Computed values

monoclinic HfO2(001) after amination to coverages of 3.8 nm⁻² bridging NH2 and 3.8 nm⁻² bridging OH, reaction MoCl5 → MoCl4* + Cl*, A = 1.06 nm² per cell | r2SCAN+rVV10 (remark: an unconfirmed saddle; the saddle may be that of another motion; the slab has a lower form) | Mo–O separation at the saddle point for the bond that forms: 1.87 angstrom | Cl–Hf separation at the saddle point for the bond that forms: 2.52 angstrom | Mo–Cl separation at the saddle point for the bond that breaks: 3.50 angstrom | TS imaginary frequency (lower bound): 55 cm⁻¹